Simulation summary

formula & space group & case & method & calculated E_gap (HOMO-LUMO) [eV] \\
\hline
BaO4W & C2/c, no. 15 & substitutional cobalt impurity at the tungsten site, 1 out of 4 & GGA-PBEsol & 0.000 \\